Computed values

At the PBEsol on rescaled r2SCAN geometries level, a free-standing (100) nanofilm (thickness 1.12 nm) of PtSi (platinum silicide) (space group Pnma) ([001] transport at 300 K, 16 atomic layers, two Si-terminated surfaces with an as-cut outer Si–Pt interlayer distance of 0.96 Å) (remark: not checked against measurements) shows a Sharvin conductance per unit width of 3.37 G₀/nm, an area-normalized ballistic conductance of 0.234 ×10¹⁵ S/m², a bulk-normalized ballistic conductance per area of 0.587 and a bulk-normalized conductivity (CRTA, same τ as bulk) of 0.378.

According to r²SCAN, a free-standing 1.43 nm thick (100) film of Cu (space group Fm-3m) (8 atomic layers, 300 K, current along [001]) (remark: not checked against measurements) has a ballistic conductance per unit width at E − E_F = -0.2 eV of 18.2 G₀/nm, a ballistic conductance per unit width at E − E_F = -0.1 eV of 18.6 G₀/nm, a ballistic conductance per unit width at E − E_F = +0.1 eV of 19.4 G₀/nm and a ballistic conductance per unit width at E − E_F = +0.2 eV of 19.7 G₀/nm.

At the r²SCAN level, a free-standing (100) nanofilm (thickness 0.77 nm) of NiSi (nickel monosilicide) (space group Pnma) (atomic layers: 12, termination: Si on Ni (both surfaces), as-cut outer layer spacing: 0.87 Å, adsorbate: O (ordered, top surface), coverage: 5.4 atoms/nm², temperature: 300 K, current direction: [010]) (remark: not checked against measurements) shows a ballistic conductance per unit width at E − E_F = -0.2 eV of 6.93 G₀/nm, a ballistic conductance per unit width at E − E_F = -0.1 eV of 7.37 G₀/nm, a ballistic conductance per unit width at E − E_F = +0.1 eV of 5.96 G₀/nm and a ballistic conductance per unit width at E − E_F = +0.2 eV of 5.87 G₀/nm.

At the PBEsol on rescaled r2SCAN geometries level, a free-standing 2.95 nm thick (110) film of RuAl (space group Pm-3m) (14 atomic layers, with 7.9 N atoms/nm² adsorbed in an ordered layer on the top face, 300 K, current along [1-10]) (remark: not checked against measurements; functionals differ widely on its moments) shows a Sharvin conductance per unit width of 29.4 G₀/nm, an area-normalized ballistic conductance of 0.774 ×10¹⁵ S/m², a bulk-normalized ballistic conductance per area of 0.565, a bulk-normalized conductivity (CRTA, same τ as bulk) of 0.404 and a ballistic conductance relative to the clean film along the same crystal direction of 0.833.